We ran HSE06 on the Hf-for-In substitution with H introduced near the bixbyite In2O3(001)/amorphous Al2O3 heterointerface (3.7 Å into the bixbyite In2O3 from interface 1) (remark: one site in one model; shallow levels aren't counted) and found that its energetically favoured charge state throughout the energy gap of In2O3 in the bixbyite structure is 2 e.